| compound | space group | case | theory | remark | result |
|---|---|---|---|---|---|
| ZrAu<sub>4</sub> | Pnma | r²SCAN geometry, b < a < c setting | r2SCAN with spin–orbit coupling | - | Sharvin conductance per unit area through the (111) plane 0.373 ×10¹⁵ S/m² |
| BaPtP | P213 | r2SCAN structure | LAK | - | Sharvin conductance per unit area through the (001) plane 0.136 ×10¹⁵ S/m²; Sharvin conductance per unit area through the (110) plane 0.138 ×10¹⁵ S/m²; Sharvin conductance per unit area through the (111) plane 0.140 ×10¹⁵ S/m² |
| Sr<sub>3</sub>Ir<sub>4</sub>Sn<sub>4</sub> | I-43m | after r2SCAN structural relaxation | DFT-r2SCAN | - | Sharvin conductance per unit area through the (001) plane 0.250 ×10¹⁵ S/m²; Sharvin conductance per unit area through the (110) plane 0.247 ×10¹⁵ S/m²; Sharvin conductance per unit area through the (111) plane 0.241 ×10¹⁵ S/m² |
| RhSb | Pnma | r²SCAN geometry, b < a < c setting | LAK | - | Sharvin conductance per unit area through the (001) plane 0.354 ×10¹⁵ S/m²; Sharvin conductance per unit area through the (100) plane 0.340 ×10¹⁵ S/m²; Sharvin conductance per unit area through the (010) plane 0.371 ×10¹⁵ S/m²; Sharvin conductance per unit area through the (110) plane 0.373 ×10¹⁵ S/m²; Sharvin conductance per unit area through the (101) plane 0.368 ×10¹⁵ S/m²; Sharvin conductance per unit area through the (011) plane 0.378 ×10¹⁵ S/m² |
| LaPt4Ge12 | Im-3 | r2SCAN structure | DFT-r2SCAN | - | Sharvin conductance per unit area through the (001) plane 0.425 ×10¹⁵ S/m²; Sharvin conductance per unit area through the (110) plane 0.444 ×10¹⁵ S/m²; Sharvin conductance per unit area through the (111) plane 0.447 ×10¹⁵ S/m² |
| beta-ZrNiH | Cmcm | crystal structure from r2SCAN, cell edges a, c, b in order of increasing length | DFT-PBEsol | - | Sharvin conductance per unit area through the (111) plane 0.847 ×10¹⁵ S/m² |
| Ca<sub>3</sub>Al<sub>2</sub>Si<sub>2</sub> | Immm | relaxed using the r2SCAN functional, a the shortest axis and c the longest | DFT-r2SCAN | - | Sharvin conductance per unit area through the (111) plane 0.254 ×10¹⁵ S/m² |
| beta-tungsten diphosphide | - | crystal structure from r2SCAN, cell edges a, c, b in order of increasing length | r2SCAN with spin–orbit coupling | - | Sharvin conductance per unit area through the (111) plane 0.189 ×10¹⁵ S/m² |
| LaNiIn<sub>4</sub> | Cmcm | crystal structure from r2SCAN, cell edges a, c, b in order of increasing length | LAK | - | Sharvin conductance per unit area through the (111) plane 0.425 ×10¹⁵ S/m² |
| Sc3NiC4 | Immm | r2SCAN structure, axes a < b < c | DFT-PBEsol | - | Sharvin conductance per unit area through the (111) plane 0.360 ×10¹⁵ S/m² |
| lithium monoboride | P6<sub>3</sub>/mmc | - | TASK | not checked against measurements; the lattice has imaginary phonons at 295 K in one or more functionals | Sharvin conductance per unit area through the (0001) plane 0.796 ×10¹⁵ S/m²; Sharvin conductance per unit area through the (10-10) plane 0.191 ×10¹⁵ S/m²; Sharvin conductance per unit area through the (11-20) plane 0.195 ×10¹⁵ S/m²; Sharvin conductance per unit area through the (10-11) plane 0.599 ×10¹⁵ S/m²; mean ballistic G/A, averaged over all planes 0.438 ×10¹⁵ S/m² |
| MnP-type PtGe | Pnma | r2SCAN structure, axes b < a < c | DFT-r2SCAN | - | Sharvin conductance per unit area through the (001) plane 0.382 ×10¹⁵ S/m²; Sharvin conductance per unit area through the (100) plane 0.381 ×10¹⁵ S/m²; Sharvin conductance per unit area through the (010) plane 0.431 ×10¹⁵ S/m²; Sharvin conductance per unit area through the (110) plane 0.431 ×10¹⁵ S/m²; Sharvin conductance per unit area through the (101) plane 0.400 ×10¹⁵ S/m²; Sharvin conductance per unit area through the (011) plane 0.426 ×10¹⁵ S/m² |
| KZrS<sub>2</sub> | R-3m | after r2SCAN structural relaxation | DFT-PBEsol | the lattice has imaginary phonons at 295 K in one or more functionals | Sharvin conductance per unit area through the (0001) plane 0.121 ×10¹⁵ S/m²; Sharvin conductance per unit area through the (10-10) plane 0.475 ×10¹⁵ S/m²; Sharvin conductance per unit area through the (11-20) plane 0.470 ×10¹⁵ S/m²; Sharvin conductance per unit area through the (10-11) plane 0.470 ×10¹⁵ S/m² |
| tantalum monoboride | Cmcm | - | RPBE | not checked against measurements | Sharvin conductance per unit area through the (111) plane 0.493 ×10¹⁵ S/m²; mean ballistic G/A, averaged over all planes 0.513 ×10¹⁵ S/m² |
| D011 Al<sub>3</sub>Ni | - | r²SCAN meta-GGA geometry, axes labelled b, a, c from longest to shortest | LAK | - | Sharvin conductance per unit area through the (111) plane 0.480 ×10¹⁵ S/m² |
| YNi<sub>4</sub>Si | Cmmm | cell chosen so that a < b | LAK | not checked against measurements | Sharvin conductance per unit area through the (111) plane 0.652 ×10¹⁵ S/m²; mean ballistic G/A, averaged over all planes 0.664 ×10¹⁵ S/m² |
| HfOsSi | Ima2 | r²SCAN meta-GGA geometry, axes labelled b, a, c from longest to shortest | DFT-PBEsol | - | Sharvin conductance per unit area through the (001) plane 0.157 ×10¹⁵ S/m²; Sharvin conductance per unit area through the (100) plane 0.337 ×10¹⁵ S/m²; Sharvin conductance per unit area through the (010) plane 0.125 ×10¹⁵ S/m²; Sharvin conductance per unit area through the (110) plane 0.308 ×10¹⁵ S/m²; Sharvin conductance per unit area through the (101) plane 0.266 ×10¹⁵ S/m²; Sharvin conductance per unit area through the (011) plane 0.158 ×10¹⁵ S/m² |
| Ca<sub>2</sub>Au<sub>2</sub>Pb | P4/mbm | after r2SCAN structural relaxation | DFT-PBEsol | - | Sharvin conductance per unit area through the (001) plane 0.488 ×10¹⁵ S/m²; Sharvin conductance per unit area through the (100) plane 0.384 ×10¹⁵ S/m²; Sharvin conductance per unit area through the (110) plane 0.382 ×10¹⁵ S/m²; Sharvin conductance per unit area through the (101) plane 0.521 ×10¹⁵ S/m²; Sharvin conductance per unit area through the (111) plane 0.526 ×10¹⁵ S/m² |
| YNiGa | Pnma | r²SCAN geometry, b < a < c setting | r2SCAN with spin–orbit coupling | - | Sharvin conductance per unit area through the (111) plane 0.501 ×10¹⁵ S/m² |
| SrSn4 | Cmcm | r2SCAN structure, axes a < c < b | LAK | - | Sharvin conductance per unit area through the (111) plane 0.545 ×10¹⁵ S/m² |
| MnP-type NiSi | Pnma | - | TASK | not checked against measurements | Sharvin conductance per unit area through the (001) plane 0.512 ×10¹⁵ S/m²; Sharvin conductance per unit area through the (100) plane 0.633 ×10¹⁵ S/m²; Sharvin conductance per unit area through the (010) plane 0.553 ×10¹⁵ S/m²; Sharvin conductance per unit area through the (110) plane 0.593 ×10¹⁵ S/m²; Sharvin conductance per unit area through the (101) plane 0.618 ×10¹⁵ S/m²; Sharvin conductance per unit area through the (011) plane 0.556 ×10¹⁵ S/m² |
| YPtSn | Pnma | r²SCAN geometry, b < a < c setting | DFT-HSE06 | - | Sharvin conductance per unit area through the (001) plane 0.321 ×10¹⁵ S/m²; Sharvin conductance per unit area through the (100) plane 0.345 ×10¹⁵ S/m²; Sharvin conductance per unit area through the (010) plane 0.509 ×10¹⁵ S/m²; Sharvin conductance per unit area through the (110) plane 0.461 ×10¹⁵ S/m²; Sharvin conductance per unit area through the (101) plane 0.337 ×10¹⁵ S/m²; Sharvin conductance per unit area through the (011) plane 0.479 ×10¹⁵ S/m² |
| hcp Ru | P63/mmc | r2SCAN structure | DFT-HSE06 | - | Sharvin conductance per unit area through the (0001) plane 1.68 ×10¹⁵ S/m²; Sharvin conductance per unit area through the (10-10) plane 1.40 ×10¹⁵ S/m²; Sharvin conductance per unit area through the (11-20) plane 1.45 ×10¹⁵ S/m²; Sharvin conductance per unit area through the (10-11) plane 1.60 ×10¹⁵ S/m² |
| AuCd-type MoPt | - | - | LAK | not checked against measurements | Sharvin conductance per unit area through the (111) plane 0.797 ×10¹⁵ S/m²; mean ballistic G/A, averaged over all planes 0.704 ×10¹⁵ S/m² |
| tantalum heminitride | P-3m1 | - | DFT-PBEsol | not checked against measurements | Sharvin conductance per unit area through the (0001) plane 0.858 ×10¹⁵ S/m²; Sharvin conductance per unit area through the (10-10) plane 0.697 ×10¹⁵ S/m²; Sharvin conductance per unit area through the (11-20) plane 0.691 ×10¹⁵ S/m²; Sharvin conductance per unit area through the (10-11) plane 0.736 ×10¹⁵ S/m²; mean ballistic G/A, averaged over all planes 0.739 ×10¹⁵ S/m² |
| alpha-zirconium monosilicide | Pnma | r²SCAN geometry, b < c < a setting | DFT-PBEsol | - | Sharvin conductance per unit area through the (111) plane 0.251 ×10¹⁵ S/m² |
| BaIr<sub>2</sub>In<sub>9</sub> | P6/mmm | after r2SCAN structural relaxation | r2SCAN with spin–orbit coupling | - | Sharvin conductance per unit area through the (0001) plane 0.197 ×10¹⁵ S/m²; Sharvin conductance per unit area through the (10-10) plane 0.146 ×10¹⁵ S/m²; Sharvin conductance per unit area through the (11-20) plane 0.149 ×10¹⁵ S/m²; Sharvin conductance per unit area through the (10-11) plane 0.184 ×10¹⁵ S/m² |
| hexagonal yttrium disilicide | - | after r2SCAN structural relaxation | LAK | the lattice has imaginary phonons at 295 K in one or more functionals | Sharvin conductance per unit area through the (0001) plane 0.674 ×10¹⁵ S/m²; Sharvin conductance per unit area through the (10-10) plane 1.02 ×10¹⁵ S/m²; Sharvin conductance per unit area through the (11-20) plane 1.04 ×10¹⁵ S/m²; Sharvin conductance per unit area through the (10-11) plane 0.896 ×10¹⁵ S/m² |
| Nb<sub>5</sub>B<sub>6</sub> | Cmmm | crystal structure from r2SCAN, cell edges a, c, b in order of increasing length | DFT-PBEsol | - | Sharvin conductance per unit area through the (001) plane 0.573 ×10¹⁵ S/m²; Sharvin conductance per unit area through the (100) plane 0.635 ×10¹⁵ S/m²; Sharvin conductance per unit area through the (010) plane 0.589 ×10¹⁵ S/m²; Sharvin conductance per unit area through the (110) plane 0.635 ×10¹⁵ S/m²; Sharvin conductance per unit area through the (101) plane 0.589 ×10¹⁵ S/m²; Sharvin conductance per unit area through the (011) plane 0.573 ×10¹⁵ S/m² |
| LuTl<sub>3</sub> | Pm-3m | after r2SCAN structural relaxation | DFT-HSE06 | - | Sharvin conductance per unit area through the (001) plane 0.695 ×10¹⁵ S/m²; Sharvin conductance per unit area through the (110) plane 0.711 ×10¹⁵ S/m²; Sharvin conductance per unit area through the (111) plane 0.696 ×10¹⁵ S/m² |
| La<sub>11</sub>Ni<sub>4</sub>In<sub>9</sub> | Cmmm | r²SCAN meta-GGA geometry, axes labelled b, a, c from longest to shortest | r2SCAN with spin–orbit coupling | - | Sharvin conductance per unit area through the (001) plane 0.343 ×10¹⁵ S/m²; Sharvin conductance per unit area through the (100) plane 0.129 ×10¹⁵ S/m²; Sharvin conductance per unit area through the (010) plane 0.147 ×10¹⁵ S/m²; Sharvin conductance per unit area through the (110) plane 0.140 ×10¹⁵ S/m²; Sharvin conductance per unit area through the (101) plane 0.335 ×10¹⁵ S/m²; Sharvin conductance per unit area through the (011) plane 0.340 ×10¹⁵ S/m² |
| hexagonal tungsten monocarbide | - | - | DFT-PBEsol | not checked against measurements | Sharvin conductance per unit area through the (0001) plane 0.250 ×10¹⁵ S/m²; Sharvin conductance per unit area through the (10-10) plane 0.304 ×10¹⁵ S/m²; Sharvin conductance per unit area through the (11-20) plane 0.304 ×10¹⁵ S/m²; Sharvin conductance per unit area through the (10-11) plane 0.309 ×10¹⁵ S/m²; mean ballistic G/A, averaged over all planes 0.303 ×10¹⁵ S/m² |